Calculated properties

At the r2SCAN level, a vacancy on the aluminum sublattice (VAl) in AlAs (aluminium arsenide) (total magnetization (μB): 2 for q = +1, 3 for q = 0, metastable minimum for q = +1) (remark: the same atoms are lower as another defect; may be a broken-symmetry spin state; the spin is unsure; one charge would lose its carrier to a band; such values missed their lab check) shows an effective phonon energy (charge +1, along the +1/0 configuration coordinate) of 10 meV, a relaxation energy (charge 0, from the geometry of charge +1) of 0.11 eV, a Huang Rhys factor (charge 0, from the geometry of charge +1) of 7.6 and an effective phonon energy (charge 0, along the +1/0 configuration coordinate) of 12 meV.
At the r2SCAN level, SnCu3 (Pmmn, No. 59) (Strukturbericht D0_a, b < c < a setting, shearing along [100] on (010), other stresses held at zero) shows a true shear stress (at 1.4% shear strain) of 0.87 GPa, a true shear stress (at 3.5% shear strain) of 2.08 GPa, a true shear stress (at 7% shear strain) of 3.78 GPa, a true shear stress (at 10.5% shear strain) of 5.15 GPa, a true shear stress (at 14% shear strain) of 5.63 GPa and a true shear stress (at 17.5% shear strain) of 5.82 GPa.
According to ωB97M-V//ωB97X-D3(BJ), gaseous CoH(iPr-amd) (name: (N,N'-diisopropylacetamidinato)hydridocobalt) has a change in the anion's energy on relaxing from the neutral's geometry of -0.12 eV.
At the r2SCAN+rVV10 level, a Si atom (bonded to 3 H and N) of intact adsorbed SiH3(NEt2) on Ir(111) surface with a 1/4 ML (2×2) oxygen overlayer in fcc hollow sites (adsorbed at a surface density of 0.98 × 10¹⁴ per cm²) (remark: at best metastable, as a reacted form is lower) shows a shortest bond length Si-H of 1.48 Å, a longest bond length Si-H of 1.49 Å, a bond length Si-N of 1.75 Å and a height above the adsorbate-free surface's top heavy atom of 2.7 Å.
At the rev-vdW-DF2//r2SCAN+rVV10 level, the reaction SiH3Cl(g) → SiH3* + Cl* (dissociative adsorption; SiH3 goes to the Ge atom and Cl to the Sn atom) at the two atoms of one dimer (bare Ge and bare Sn) on otherwise H-covered Ge(001)-2×1 (2.56 nm² cell) (remark: r2SCAN+rVV10 missed its lab check on barriers; a lower path may exist) shows an activation barrier (from the adsorbed state) of 0.77 eV, a transition-state energy (relative to the separated reactants) of 0.33 eV, a reverse barrier of 1.44 eV and an overall barrier (largest rise from any state to a later one) of 0.77 eV.
At the HSE06 level, a Si vacancy near the SiO2/4H-SiC(1-100) interface (0.2 Å from interface 2 inside the 4H-SiC, coordinated by 3 C and 1 O) (remark: one site in one model; a metastable level; the defect moves or rebonds away from this site; a broken-symmetry spin state; this method missed its lab check; includes rebonding) shows a vertical level above valence band of 4H-SiC (charge 0 to -1) of 2.85 eV, a relaxation energy after the vertical transition (charge 0 to -1) of 0.45 eV, a vertical level above valence band of 4H-SiC (charge -1 to 0) of 0.34 eV, a relaxation energy after the vertical transition (charge -1 to 0) of 2.06 eV and a mass-weighted displacement ΔQ between the charge states (0/-1) of 12.6 amu^½ Å.
According to ωB97M-V//ωB97X-D3(BJ), Cu(iPr-amd) + O → Cu(CH3CH(CH3)NC(CH3)NC(CH3)CH3) + OH (gas-phase abstraction) (iPr-amd: N,N'-diisopropylacetamidinate) (remark: this method missed its lab check on transition metals' reaction enthalpies) has a reaction enthalpy at 298 K of -86.7 kJ/mol, a Gibbs energy of reaction at 100 °C and 1 bar of -96.5 kJ/mol, a Gibbs energy of reaction at 200 °C and 1 bar of -99.9 kJ/mol, a Gibbs energy of reaction at 300 °C and 1 bar of -103.4 kJ/mol and a Gibbs energy of reaction at 400 °C and 1 bar of -107.1 kJ/mol.
According to HSE06 on r2SCAN geometries, an O atom (bonded to 2 In and 2 Zn; 2.99 Å from the defect) at an O vacancy holding one H (charge -1; as H on metal; the missing O was bonded to 2 In and 2 Zn; nearest metals In at 1.7 Å, In at 2.1 Å, Zn at 2.3 Å, Zn at 2.3 Å and In at 3.2 Å) in amorphous In-Ga-Zn oxide (In:Ga:Zn = 4:2:3) (remark: such values missed their lab check; a learned potential made the glass; metals trap two of the electrons, and in HSE06 such forms are almost never as stable as charge +1) has a quadrupole coupling C_Q of ¹⁷O of -0.67 MHz.
According to harmonic transition-state theory on rev-vdW-DF2, the reaction Ti(CH3)2Cp2* → Ti(cyclo[CCHCHCHCH])(CH3)2(Cp)* + H* on Si-terminated C54-TiSi2(111) precovered with 13.2 H per nm² (simulation cell of 1.82 nm² in the surface plane) (remark: this method missed its lab check on clean surfaces' barriers; the layer has a lower arrangement that the search missed; the surface itself rearranges; counts from the reactant's rearranged layer; the top may be too high, as its layer is in a higher form than the reactant's; the search may have missed a lower arrangement of the layer; may include a further rebuilding of the surface; may be too fast, as any rise to the separated fragments isn't counted) has a log10 of the reaction probability per collision from the gas (300 °C, if the layer doesn't block it) of -12.9.
According to r2SCAN molecular dynamics, the recoil ejection of SiH from the surface of Si(111), with one H on each top Si atom (kick 50° from the outward normal at a random open azimuth to the group SiH as a whole, which has 3 Si-Si bonds to the surface and whose Si lies 1.50 Å below the highest atom, 1.15 nm² cell at 0 K, one trajectory after a recoil of 10.3 eV) has a gain in potential energy (at 117.46 fs) of 7.29 eV, a gain in potential energy (at 156.97 fs) of 7.49 eV and a gain in potential energy (at 212.06 fs) of 7.59 eV.
At the LDA level, a perovskite superlattice with BaTiO3 and BaSnO3 layered parallel to the (001) plane (2 and 2 cation planes in turn, stress-free, space group Amm2, pseudocubic axes a ≤ b) (remark: the same calculation in PBEsol on the r2SCAN+rVV10 structure missed its lab check; its symmetry isn't settled) shows an optical permittivity along a of 5.13, an optical permittivity along b of 5.13 and an optical permittivity along c of 5.27.
At the optB86b-vdW on r2SCAN geometries level, substitutional silver on the vanadium site (Ag_V) in VN (vanadium(III) nitride) (P-6m2, No. 187) (remark: not checked against measurements) shows a solution energy (against bulk Ag and bulk V) of 6.79 eV.
According to r2SCAN, the H interstitial at the Al-terminated θ-CuAl2(001)–Ta-terminated WC-type TaN(0001) coincidence interphase boundary (solute coverage 1 atom per 1.08 nm², 3:15 coincidence cell, 15° rotation, TaN strained 0.1% and -3.7%) (remark: not checked against measurements; an idealized interface, with no sites tried inside the TaN; the host has moments that may be an artifact; the conductor would break within itself first; the fracture surfaces are metastable) has a free-surface segregation energy from an interstitial site in bulk CuAl2 (negative if bound) (solute on the TaN fracture surface) of -1.82 eV.
At the r2SCAN level, Cr impurity in TiSi (titanium monosilicide) (Pnma, No. 62) (element-rich limits at μ_i = μ_i(pure element) or where a vacancy formation energy reaches zero, other compounds neglected) (remark: this method missed its lab check) shows an equilibrium activation energy of diffusion by Ti vacancies, from its most stable site (Ti-rich) of 7.10 eV and an equilibrium activation energy of diffusion by Ti vacancies, from its most stable site (Si-rich) of 4.74 eV.
According to rev-vdW-DF2, HCHO(ads) → HCO(ads) + H(ads) on Rh(111) with 1.3 nm⁻² of preadsorbed hexafluoroacetylacetonate (1.57 nm² cell, hfac: hexafluoroacetylacetonate) (remark: this method missed its lab check on clean surfaces' barriers; the clean surface's cell may differ in width) has an energy of the transition state less that on the clean surface, both relative to the gas of -0.07 eV.
According to DD-r2SCAN, substitutional aluminum on the zinc site complexed with substitutional silver on the zinc site (AlZn–AgZn) in ZnO (zinc monoxide) (lowest formation energy configuration for each q) (remark: not checked against measurements) has a relaxation volume (charge 0) of 3.8 Å³, a slope of the formation energy with tensile biaxial strain in the (001) plane (charge 0) of -46 meV/%, a slope of the formation energy with tensile strain under uniaxial stress along [100] (charge 0, minimum over orientations) of -24 meV/% and a slope of the formation energy with tensile strain under uniaxial stress along [100] (charge 0, maximum over orientations) of -6 meV/%.
At the rev-vdW-DF2 level, adsorbed SiCl3N(CH3)2 on Si/Ti-terminated Ti5Si3(0001) (remark: this method missed its lab check; the program warned about an electronic state; some starts fell apart, so it may be short-lived) shows an adsorption energy (negative if bound) of -1.10 eV and a formation energy (against CH4(g), NH3(g), SiH4(g), HCl(g) and H2(g)) of -2.19 eV.
According to HSE06//r2SCAN+rVV10, 4H-SiC(0001):H (1 ML H on the top Si layer) after substitution of 1.0 H nm⁻² by Br (lateral cell area of 0.98 nm²) (remark: on the hexagonally stacked one of this polytype's two terraces; r2SCAN+rVV10 missed its lab check on level shifts) has a highest occupied level of the slab's upper half (relative to vacuum) of -6.92 eV and a lowest unoccupied level of the slab's upper half (relative to vacuum) of -3.26 eV.
At the LDA level, zinc blende ZnO with Na on 16.7% of the cation sites and Ga on 16.7% of the cation sites (stress-free, one quasi-random Zn32Na8Ga8O48 cell) (remark: not checked against measurements) shows a lattice constant a of 4.545 Å.
According to r2SCAN-D4/SMD//B3LYP-D4 with no outer waters, the aqueous equilibrium [Hf(C5H7O2)(OH)(H2O)4]²⁺ + C5H8O2 ⇌ [Hf(C5H7O2)2(H2O)4]²⁺ + H2O (ligand, in any protonation state: acetylacetonate) (remark: not checked against measurements, and ωB97M-V/SMD's mean absolute error on binding constants is 9.3 log units) has a log10 of the equilibrium constant at 25 °C of 7.7.
According to ωB97X-D3(BJ), the gas-phase oxidative addition Ru(chd)(CO)2 + PH3 → RuH(PH2)(chd)(CO)2 (chd: 1,3-cyclohexadiene) (remark: a species has a lower, rearranged form; the path may end in a higher isomer of the product) has a reaction entropy at 298 K and 1 bar of -164.1 J/(mol K) and a zero-point contribution to the reaction enthalpy of 8.8 kJ/mol.
At the r2SCAN+rVV10//rev-vdW-DF2 level, H–I bond scission in adsorbed HI to give adatoms on fluorine-precovered Mo(110) (10.7 F atoms/nm²) (simulation cell of 1.12 nm² in the surface plane) (remark: not checked against measurements; an adsorbed state may be short-lived; the layer rearranges into a higher form than its reference, and a lower one may exist; the layer has a lower arrangement that the search missed) shows a reaction energy (each species adsorbed separately) of -2.36 eV.
At the r2SCAN level, an ordered alloy with Li on 1 of 16 W sites in W (Im-3m) (neutral W15Li cell of symmetry Pm-3m, in tension along [100], other stresses relaxed) shows a strain energy (at 1% tensile strain) of 1.8 meV/atom, a strain energy (at 2.5% tensile strain) of 10.9 meV/atom, a strain energy (at 5% tensile strain) of 40.9 meV/atom, a strain energy (at 7.5% tensile strain) of 86.0 meV/atom, a strain energy (at 10% tensile strain) of 141.0 meV/atom and a strain energy (at 12.5% tensile strain) of 201.6 meV/atom.
According to PBE0-D3(BJ)/SMD//B3LYP-D4, the aqueous cleavage of the Ge-Ge bond of Ge(OGeH3)3-GeH3 (a cluster model of germanium under its native oxide) by HF2⁻ (3 further explicit waters, etchant at 1 mol/L, associative path) (remark: this method missed its lab check; the change with temperature is unreliable; rough, as its top isn't a saddle; ωB97M-V's barriers for Ge and SiGe are far above those from measured etch rates) has a log10 of the Eyring rate per bond in s⁻¹ (80 °C, 1 mol/L of etchant) of -10.4.